sodium copper arsenide (Na5CuAs2) (R-3m) by MACE-MPA-0 (machine-learned potential) => bulk modulus 30 GPa
manganese cobalt germanide (MnCoGe) (P63/mmc) by GGA-PBEsol => volume 11.7 Å³/atom